DFT results

We ran DD-PBE0 on HSE06 geometries on Y on Zr's site in monoclinic ZrO2 (space group P21/c) (charge 0, spin 1/2, about C1 symmetry, nucleus: Zr with 7 O at 2.05 to 2.25 Å, 2.17 Å from the atom with the most spin) (remark: a lower, rearranged state exists; the isotropic part lacks core polarization) and found that its axial ⁹¹Zr hyperfine coupling b (A∥ = a + 2b) is 0.54 MHz.